{"formula": "rhombohedral InGaZnO4(11-20) contacted by B2 YAg(110)", "xc": "r2SCAN+rVV10 with HSE06 band edges", "remark": "this method failed a lab check: a barrier's change between two metals on one substrate", "n-SBH [eV]": -0.226, "p-SBH [eV]": 3.21}
{"formula": "cubic TiN(100)/hexagonal CdSe(10-10) stack", "xc": "r2SCAN+rVV10", "remark": "this method failed a lab check: work of separation", "work per unit area to separate the interface into two free surfaces [J/m^2]": 0.593}
{"formula": "hexagonal Hf2ZnN", "sg": "P63/mmc, no. 194", "xc": "r2SCAN, harmonic", "lowest Γ-point optical phonon frequency (r2SCAN, negative if imaginary) [1/cm]": 48, "maximum Γ-point phonon frequency ω_max (r²SCAN, no non-analytic term correction) [1/cm]": 542, "minimum r2SCAN phonon frequency at cell-doubling zone-boundary points (negative if imaginary) [1/cm]": 31, "largest imaginary phonon frequency (r2SCAN, given as negative, 0 if none) [1/cm]": 0, "upper limit of the r2SCAN phonon spectrum [1/cm]": 557, "average phonon frequency ⟨ω⟩ calculated with r2SCAN [1/cm]": 226}
{"formula": "tetragonal CdZnTe2(112) [zincblende (110)] contacted by rock-salt PaN(110)", "xc": "r2SCAN+rVV10 with HSE06 band edges", "remark": "this method failed a lab check: a barrier's change between two metals on one substrate", "n-SBH [eV]": 0.676, "p-SBH [eV]": 0.853}